{"formula": "Hf3ZrSe6Te2", "sg": "#10", "xc": "HSE06+D3(BJ)", "computed band gap [eV]": 0.00}
{"formula": "InGa2AlO6", "sg": "#148", "case": "at 2.5 GPa", "xc": "MS-B86bl", "computed band gap [eV]": 2.89}
{"formula": "MgPd5Se", "sg": "#123", "case": "on the lattice of MgPd5Te", "xc": "LDA", "computed band gap [eV]": 0.00}
{"formula": "CsRbSbF5", "sg": "#38", "case": "+0.8% biaxial strain in the (100) plane", "xc": "PBEsol", "computed band gap [eV]": 4.69}
{"formula": "LaAuOSe", "sg": "#129", "xc": "DD-RSH-CAM", "computed band gap [eV]": 1.61}
{"formula": "ZnSnF6", "sg": "#148", "case": "-1.5% biaxial strain in the (0001) plane", "xc": "LDA", "computed band gap [eV]": 3.76}
{"formula": "Nb5TaC3N3", "sg": "#156", "xc": "PBEsol", "computed band gap [eV]": 0.00}
{"formula": "Mn4Al4SiGe3", "sg": "#107", "xc": "HSE06", "computed band gap [eV]": 0.00}